{"compound": "Zn2Ti3O8", "space_group": "C2/m", "system": "holes", "method": "r2SCAN + SOC", "thermopower S with 1e+18 carriers/cm³ at 900 K [μV K⁻¹]": 816, "thermopower S with 1e+19 carriers/cm³ at 900 K [μV K⁻¹]": 618, "thermopower S with 1e+20 carriers/cm³ at 900 K [μV K⁻¹]": 419, "thermopower S with 1e+21 carriers/cm³ at 900 K [μV K⁻¹]": 222}
{"compound": "bismuth metasilicate", "space_group": "C2/c, #15", "system": "electrons in the conduction band", "method": "HSE06 + SOC", "thermopower S with 1e+18 carriers/cm³ at 900 K [μV K⁻¹]": -720, "thermopower S with 1e+19 carriers/cm³ at 900 K [μV K⁻¹]": -521, "thermopower S with 1e+20 carriers/cm³ at 900 K [μV K⁻¹]": -324, "thermopower S with 1e+21 carriers/cm³ at 900 K [μV K⁻¹]": -132}
{"compound": "Au2SnS3", "space_group": "Cmc21, #36", "system": "electrons in the conduction band", "method": "r2SCAN + SOC", "thermopower S with 1e+18 carriers/cm³ at 900 K [μV K⁻¹]": -685, "thermopower S with 1e+19 carriers/cm³ at 900 K [μV K⁻¹]": -489, "thermopower S with 1e+20 carriers/cm³ at 900 K [μV K⁻¹]": -293, "thermopower S with 1e+21 carriers/cm³ at 900 K [μV K⁻¹]": -112}
{"compound": "Ba3Nb6Si4O26", "space_group": "P-62m", "system": "holes", "method": "HSE06 + SOC", "remark": "The holes are so heavy that they may hop rather than move in bands, which the calculation assumes", "thermopower S with 1e+18 carriers/cm³ at 900 K [μV K⁻¹]": 820, "thermopower S with 1e+19 carriers/cm³ at 900 K [μV K⁻¹]": 622, "thermopower S with 1e+20 carriers/cm³ at 900 K [μV K⁻¹]": 423, "thermopower S with 1e+21 carriers/cm³ at 900 K [μV K⁻¹]": 220}